{"compound": "zinc blende Zn0.67Mg0.33O with Li on 8.33% of the cation sites and compensating vacancies on 4.17% of the O sites", "system": "stress-free, one quasi-random Zn28Mg16Li4O46 cell", "method": "HSE06 on r2SCAN+rVV10 geometries", "remark": "not checked against measurements", "highest filled level relative to the wurtzite phase's (aligned at the anions) [eV]": 0.09, "lowest empty level relative to the wurtzite phase's (aligned at the anions) [eV]": -0.14}
{"compound": "vacancy-compensated Ge-doped rocksalt ZnO (Ge on 2.08% and vacancies on 2.08% of all cation sites)", "system": "zero stress, one Zn₄₆GeO₄₈ special quasirandom structure (SQS)", "method": "HSE06 on r2SCAN+rVV10 geometries", "remark": "not checked against measurements", "highest filled level relative to the wurtzite phase's (aligned at the anions) [eV]": -0.12, "lowest empty level relative to the wurtzite phase's (aligned at the anions) [eV]": 0.26}